When Ti3P in Pm-3n, no. 223 is calculated with optB88-vdW, the density of states within about 0.2 eV of the Fermi level is 1.480 states/eV per atom.